2H-WS2 (P63/mmc) with F on 1% of the S sites (3.7×10²⁰ cm⁻³), bulk layered crystal, periodic array of neutral dopants, at the undoped r2SCAN+rVV10 lattice, site symmetry m, no spin-orbit coupling
functional: LAK on r²SCAN+rVV10 geometries
remark: not checked against measurements; another form is close in energy, and other methods may prefer it; one dopant per cell can't show mixed charge states
no. of free carriers per dopant (host conduction or valence band): 0.00

MgO (space group Fm-3m), Tc-for-Mg substitution, net spin moment: 3 μB for charge +2, 2 μB for charge +1
functional: hybrid DFT (HSE06)
mass-weighted atomic displacement between the relaxed +2 and +1 charge states: 1.05 amu^½ Å
ΔR_max between charge states +2 and +1: 0.10 angstrom

HfZrO4 (space group Pc), S-for-O substitution, at an O site coordinated by 2 Hf and 1 Zr (mean distance 2.11 Å), magnetic moment 1 μB in charge state +1 and 0 μB in charge state 0
functional: hybrid DFT (HSE06)
remark: one charge is never the lowest (negative U); the host also self-traps holes; such energies were too low in their lab check
vertical emission energy for radiative capture of a hole by the defect in charge state 0: 0.61 eV
vertical photoionisation energy for hole release from charge state +1: 2.53 eV

amorphous phase of V3Si, quenched from the melt, started from a ferromagnetic spin configuration
functional: DFT (PBEsol)
remark: a learned potential made the glass
characteristic distance from Si to its nearest Si neighbour: 2.76 angstrom
typical Si–V distance (closest V to each Si): 2.41 angstrom
characteristic distance from V to its nearest V neighbour: 2.43 angstrom

dissociation of adsorbed SiH3CH3 into adsorbed CH3 and SiH3 on the Co/Si-terminated CoSi(100) surface bearing 1.3 N,N'-diisopropylacetamidinate (iPr-amd) per nm², 1.56 nm² cell, iPr-amd: N,N'-diisopropylacetamidinate
functional: rev-vdW-DF2
remark: this method missed its lab check on clean surfaces' barriers; it may split as it lands; the barrier may be too high, as the path starts above the reactants' lowest state
forward activation barrier from the adsorbed reactant: 1.01 eV

fluorinated rutile SnO2(110), with 9.3 F per nm², reaction Sn* + 4 F* + CH3CN(g) → Sn vacancy + SnF4(CH3CN)(g) at a top Sn atom (originally bonded to 5 O and 1 F), 1.29 nm² cell
functional: HSE06-D3(BJ)//r²SCAN+rVV10
remark: not checked against measurements; sensitive to the slab's thickness
energy change of the overall reaction per etched atom: 4.96 eV

gaseous Sn(OH)(acac), name: (acetylacetonato)(hydroxo)tin
functional: binary-encounter-Bethe (BEB) theory on G0W0 levels//ωB97X-D3(BJ)
remark: not checked against measurements
⟨σ_ion v⟩ for Maxwellian electrons at kT_e = 2 eV: 5.8e-16 m³/s
⟨σ_ion v⟩ for Maxwellian electrons at kT_e = 3 eV: 4.5e-15 m³/s
⟨σ_ion v⟩ for Maxwellian electrons at kT_e = 5 eV: 2.8e-14 m³/s
⟨σ_ion v⟩ for Maxwellian electrons at kT_e = 10 eV: 1.4e-13 m³/s

the reaction SiH4* → SiH3* + H* on Si-terminated tetragonal WSi2(112) precovered with 16.9 F per nm², 1.24 nm² cell
functional: harmonic transition-state theory on RPBE//rev-vdW-DF2
remark: the surface itself rearranges; the layer rearranges into a lower form than its reference; the layer rearranges into a higher form than its reference, and a lower one may exist; the layer has a lower arrangement that the search missed; may include a further rebuilding of the surface
log10 of the backward rate constant in site⁻¹ s⁻¹ at 300 °C and unit coverages: -0.5

Pca2_1 Hf0.5Zr0.5O2(001) ferroelectric capacitor with Si-terminated CoSi2(001) electrodes under short-circuit boundary conditions, 8 cation planes thick, ordered alloy, fluorite-type CoSi2 strained to fit the film, abrupt single-domain model, polarization counted from cubic fluorite, with 1/2 O added for each outermost cation at its top interface, polarized away from the top interface, planes counted from the interface that the polarization points away from
functional: r²SCAN+rVV10
remark: not checked against measurements; the electrode is strained by up to 5.1%
average cation charge from Bader analysis in cation layer 1: 2.65 e
average cation charge from Bader analysis in cation layer 2: 2.67 e
average cation charge from Bader analysis in cation layer 3: 2.67 e
average cation charge from Bader analysis in cation layer 4: 2.67 e
average cation charge from Bader analysis in cation layer 5: 2.67 e
average cation charge from Bader analysis in cation layer 6: 2.67 e

SiO2(101) (α-cristobalite, 4.9 single silanols/nm²), band of the symmetric N-C stretch of CH3 bonded to N (3 modes per cell) at the reacting site before the step O-Mo(NMe2)3* → O-MoH(NMe2)2* + MeN=CH2 (earlier: Mo(NMe2)4 binds at O-H and loses NMe2 as HNMe2), lateral cell size 1.6 nm²
functional: DFT (PBEsol)
remark: not checked against measurements
integrated IR absorption intensity per cell, polarised along the surface normal: 37 km/mol

GaF3(01-12), fivefold site, ligand transfer F* + BBr3 → Br* + BFBr2, which hands Br to a top Ga atom (originally bonded to 5 F), lateral cell area of 2.01 nm²
functional: r²SCAN+rVV10
remark: the saddle may be that of another motion
zero-point correction to the activation barrier from the adsorbed state: 0.00 eV
ZPVE correction to the saddle-point energy relative to isolated reactants: 0.03 eV

4H-SiC (space group P6_3mc), complex formed by a N-for-C substitution and an O-for-C substitution, hexagonal and quasi-cubic C sites, net spin 1 μB at charge 0 and 0 μB at charge -1, metastable configuration at charge -1
functional: hybrid DFT (HSE06)
remark: one charge is never the lowest (negative U); such energies were too low in their lab check
vertical photoionization energy for electron emission from charge state -1: 1.00 eV
vertical emission energy for radiative capture of a hole by the defect in charge state -1: 2.14 eV

zinc-blende ZnS (space group F-43m), Au on Zn's site, in the growth that favours it most, with chemical potentials relative to the elements of -0.26 eV for Au and -1.97 eV for Zn
functional: r²SCAN with HSE06 band edges
remark: not checked against measurements
defect formation energy at the valence band maximum (q = +1): 0.94 eV
defect formation energy at the valence band maximum (q = -1): 2.66 eV
formation energy ΔEf with the Fermi level at the center of the bandgap: 0.97 eV

non-polar orthorhombic (Pbcn) HfO2 with Sr on 3.12% of the cation sites and Mo on 3.12% of the cation sites, stress-free, one quasi-random Hf30SrMoO64 cell
functional: r²SCAN+rVV10
remark: not checked against measurements
smallest of the three pseudocubic lattice parameters: 4.930 angstrom
intermediate-length cell edge in the pseudocubic setting: 5.196 angstrom
longest pseudocubic axis: 5.684 angstrom

the reaction MoF5* + Si* → MoF4* + SiF* on Mo/Si-terminated tetragonal MoSi2(110)
functional: harmonic transition-state theory on optB88-vdW//rev-vdW-DF2
remark: the same calculation in rev-vdW-DF2 missed its lab check on barriers; a much lower path may exist
log10 of the site-normalized forward rate constant in s⁻¹ at unit coverages, 200 °C: 1.0
log10 of the site-normalized forward rate constant in s⁻¹ at unit coverages, 300 °C: 3.1
log10 of the site-normalized forward rate constant in s⁻¹ at unit coverages, 400 °C: 4.6
log10 of the backward rate constant in site⁻¹ s⁻¹ at 300 °C and unit coverages: -4.1

β-PbF2 (111) surface, reaction Pb* + 2 F* + TMEDA(g) → Pb vacancy + PbF2(TMEDA)(g) (TMEDA = tetramethylethylenediamine) at a top Pb atom (originally bonded to 7 F), lateral cell area of 1.35 nm²
functional: r²SCAN+rVV10
remark: not checked against measurements; the vacancy's form may be peculiar to r2SCAN+rVV10
energy change of the overall reaction per etched atom: 1.36 eV

clean GaN(10-10), reaction SiH2Cl2(g) → SiH2Cl* + Cl* (dissociative adsorption; SiH2Cl goes to the Ga atom and Cl to the N atom) at two top atoms that face each other across a trough (bare Ga and bare N), 1.32 nm² cell
functional: r²SCAN+rVV10
R(Si-Ga) in the transition-state geometry, new bond: 2.72 angstrom
R(Cl-N) in the transition-state geometry, new bond: 1.95 angstrom
TS bond length of the Si–Cl bond that is cleaved: 2.77 angstrom
lower bound on ν‡ (imaginary mode, absolute value): 297 cm^-1

anatase TiO2 (space group I41/amd), Cu on Ti's site, net spin 5 μB at charge +2 and 4 μB at charge +1
functional: DD-r²SCAN
remark: the same atoms are lower as another defect; the host itself traps this carrier about as well
(2+/+) double donor level above the valence band: 0.89 eV
(2+/+) double donor level below the conduction band: 3.08 eV

the reaction Co(acac)2(g) + 2 SiHCl3(g) + 3 H2(g) → CoSi2(s) + 2 CH3CCC(CH3)O(g) + 6 HCl(g) + 2 H2O(g), acac: acetylacetonate
functional: optB88-vdW//rev-vdW-DF2
remark: this method missed its lab check, putting depositions too far uphill
ΔE_rxn (electronic): 7.24 eV
ΔrG at 200 °C, pi = 1 bar for every gas: 3.76 eV
ΔrG at 300 °C, pi = 1 bar for every gas: 3.04 eV
ΔrG at 400 °C, pi = 1 bar for every gas: 2.33 eV

InGaZnO4 (space group P2/m), Sn on Ga's site next to a vacancy of In, with its cations ordered, on the In site with 6 O neighbours at a mean 2.19 Å, net spin 2 μB at charge +2 and 1 μB at charge +1
functional: DFT (r2SCAN)
remark: the same atoms are lower as another defect; one charge would lose its carrier to a band; from an extrapolated curve; such barriers missed their lab check, and real ones can be far lower
classical barrier for electron capture at charge state +2 (configuration-coordinate diagram): 0.61 eV
Marcus barrier for electron capture in charge state +2: 0.75 eV
Eb,p (classical, CC diagram, q = +1 before capture): 0.19 eV
Marcus barrier for hole capture in charge state +1: 0.20 eV

gaseous SiMe3(NEtMe), name: (ethylmethylamino)trimethylsilane
functional: CCSD(T)//ωB97X-D3(BJ)
remark: not checked against measurements
VIE: 7.99 eV
first adiabatic ionization energy: 7.53 eV

the reaction WI2* → WI* + I* on W(110)
functional: optB88-vdW//rev-vdW-DF2
remark: the same calculation in rev-vdW-DF2 missed its lab check; a bond is so stretched that an adsorbate may be little more than its pieces; the barrier may be too low, as DFT didn't follow the whole path; the top lies below the separated reactants or products
forward activation barrier from the adsorbed reactant: 0.11 eV

short-circuited HfN(111)/wz-Ga0.67Sc0.33N(0001)/HfN(111) heterostructure with each electrode terminated by its N plane, single-domain film of 8 cation layers, zigzag-chain ordering of the minority cation, abrupt interfaces, rocksalt HfN coherently strained to the film
functional: LDA on r²SCAN+rVV10 geometries
remark: the same calculation in r2SCAN+rVV10 missed its lab check; an electrode reconstructed; includes any change in the interface's bonding
Φn(P away from electrode) − Φn(P toward electrode): 1.42 eV

rhombohedral BaTiO3, Mg-for-Ti substitution
functional: DFT (r2SCAN)
minimum Mg–O interatomic distance in charge state 0: 2.01 angstrom
Mg displacement from the ideal lattice site, charge state 0: 0.25 angstrom
minimum Mg–O interatomic distance in charge state -1: 2.08 angstrom
Mg displacement from the ideal lattice site, charge state -1: 0.14 angstrom
minimum Mg–O interatomic distance in charge state -2: 2.11 angstrom
Mg displacement from the ideal lattice site, charge state -2: 0.12 angstrom